DFT results

Calculations on the gas-phase reaction ReCp(CO)2(thf) → ReCp(CO)2 + THF (thf: tetrahydrofuran) with PBE0-D3(BJ) yield a Re-O bond distance to the departing ligand in the reactant complex of 2.195 Å, a total WMBO to the leaving ligand of 0.30, a k_rel (relaxed force constant) of the bond undergoing dissociation of 132 N/m, a QTAIM charge of the leaving ligand in the reactant of 0.07 e and a vertical electronic dissociation energy (unrelaxed fragments) of 138 kJ mol⁻¹.